| Crystal | Symmetry | System | Theory | Remark | Result |
|---|---|---|---|---|---|
| monoclinic zirconium(IV) oxide | P21/c, #14 | diffusion of interstitial nickel, path: the lowest for long-range travel within one plane, charge 0 | r²SCAN | not checked against measurements | lowest principal value of the migration dipole tensor, P_saddle − ⟨P_ground⟩ with the ground state averaged over its orientations (positive when it dilates the lattice) 0.1 eV; intermediate principal value of the saddle-point elastic dipole tensor relative to the orientation-averaged ground state (positive = expansive) 12.7 eV; maximum eigenvalue of the elastic dipole difference P_saddle − ⟨P_gs⟩, with ⟨ ⟩ the average over orientations (positive = expansive) 13.2 eV |
| H-passivated Si(100)-2×1 with each dimer atom bonded to one H | - | reaction Ru(C6H6)(chd) → RuC12H14(H)* (in which its Ru-C bond parts, with what it took from the surface in brackets; Ru(C6H6)(chd) = (benzene)(1,3-cyclohexadiene)ruthenium), 1.18 nm² surface unit cell | HSE06-D3(BJ)//r2SCAN+rVV10 | r2SCAN+rVV10 missed its lab check on barriers; a lower path may exist | activation energy from the adsorbed state 1.51 eV; ΔE‡ relative to the separated reactants 0.80 eV |
| the gas-phase dissociation BCl2(OMe) → BCl(OMe) + Cl | - | - | PBE0-D3(BJ)//ωB97X-D3(BJ) | not checked against measurements | energy required to break the bond at T = 0 K 5.07 eV |
| h-BN-like AlN with 16.7% La substitution on the cation sublattice, layers constrained to be planar | - | ε_xx = ε_yy = +3% referred to the wurtzite phase's (0001) plane, one SQS realization, Al40La8N48 | GGA-PBEsol | not checked against measurements | a-axis lattice constant 3.348 Å; unit-cell parameter c 4.703 Å |
| ThCr2Si2-type YIr2Si2 | - | - | GGA-PBEsol | not checked against measurements | ballistic conductance per unit area across the (001) plane 0.573 ×10¹⁵ S/m²; ballistic conductance per unit area across the (100) plane 0.409 ×10¹⁵ S/m²; ballistic conductance per unit area across the (110) plane 0.393 ×10¹⁵ S/m²; ballistic conductance per unit area across the (101) plane 0.438 ×10¹⁵ S/m²; ballistic conductance per unit area across the (111) plane 0.420 ×10¹⁵ S/m²; orientation-averaged ballistic conductance per unit area 0.468 ×10¹⁵ S/m² |
| Te at the Σ5 (210)[001] symmetric tilt grain boundary in fcc Cu | - | one solute atom per 0.86 nm² | GGA-PBEsol | the same calculation in r2SCAN missed its lab check | solute segregation energy to the lowest-energy site from a substitutional site in bulk Cu (negative if bound) -1.04 eV |
| hydrogen-covered InP(001)-(2×2) surface | - | reaction Si2H6(g) + H* → SiH3* + SiH4(g) (exchange with a surface group; the molecule's Si atom bonds to the surface group's H atom, and the rest of the molecule stays on the surface) at a surface P atom, one H on each dimer, 1.39 nm² cell | HSE06-D3(BJ)//r2SCAN+rVV10 | not checked against measurements | E_ads before reaction (negative = bound) -0.66 eV; ΔE from infinitely separated reactants to infinitely separated products -0.05 eV; ΔE_rxn from separated reactants to products still adsorbed on the surface -0.16 eV; ΔE_des (gaseous product) 0.12 eV |
| bare monoclinic HfO2(-111) | - | one impact of a neutral 15 eV Ar atom, incident along the normal, aimed at a point 0.1 Å from the highest Hf atom, on a line that passes 1.69 Å from O at the top and 0.10 Å from Hf 0.9 Å below the top, slab at 0 K, depths below the host's highest atom, negative above it | r2SCAN molecular dynamics | one trajectory, not a mean | ΔE_pot at 1.3 fs -0.02 eV; ΔE_pot at 8.9 fs -0.04 eV; ΔE_pot at 16.6 fs 0.05 eV; ΔE_pot at 24.3 fs 0.86 eV; ΔE_pot at 32.7 fs 7.08 eV; ΔE_pot at 38.4 fs 12.52 eV |